Ba₂GdCu₃O₆ in #123; r²SCAN+U; lowest optical vibration at Γ 52 cm⁻¹
Ca₂Er₃Te₆ in #12; r²SCAN+rVV10 (remark: 4f levels left out); calculated band gap 0.00 eV
titanium disulphide in #166; optB86b-vdW; net moment 0.00 μB per atom
AlGe₂As in #122; r²SCAN+rVV10; net moment 0.00 μB per atom
inverse spinel dizinc stannate in #74; r²SCAN+rVV10; density 6.48 g/cm³; energy above competing phases 14 meV/atom; cohesive energy 4.38 eV/atom [measured: Zn2SnO4 (spinel, Fd-3m): density = 6.393 g/cm³ (X-ray density)]
K₂CuNbSe₄ in #70, gap: HSE06, wavelength: 589, thickness: 500; r²SCAN; calculated Kane energy of the transition across the least direct gap 0.08 eV
TiHg in P4/mmm, (211) surface; r²SCAN; work function 3.97 eV
Al₅As₃Se₃ in #25; PBEsol, with HSE06's band energies; momentum relaxation time of holes 5 fs; hole mobility from full matrix elements, along the best axis 22 cm²/(V s); size of the Seebeck coefficient with 10¹⁸ holes per cm³, by that model 530 μV/K; holes' density-of-states mass on HSE06's bands 2.31 mₑ; weighted electron mobility, the mobility times the density-of-states mass to the power 3/2 84 cm²/(V s); weighted hole mobility, the mobility times the density-of-states mass to the power 3/2 31 cm²/(V s)
corundum-type diindium trisulfide; HSE; complexity factor of the electrons in HSE06 1; electron mass in HSE06, in the lightest direction 0.11 mₑ; electron mass in HSE06, in the heaviest direction 0.11 mₑ; least vertical distance from the electrons' band to the next, near its edge, in HSE06 1.74 eV; assured complexity factor of the electrons in HSE06 1; assured density-of-states mass of the electrons in HSE06 0.11 mₑ
ZrMnSi in #62; r²SCAN; mean absorption of a small sphere in water from 400 to 700 nm 14.0 μm² per μm³
GdBiTe in P4/nmm; r²SCAN; density 8.99 g/cm³; energy above competing phases -27 meV/atom; cohesive energy 4.05 eV/atom; states at Fermi level 0.11 per eV per atom
CuGa₃As₂Te₂ in #115, (001) facet; r²SCAN; ionization potential 5.36 eV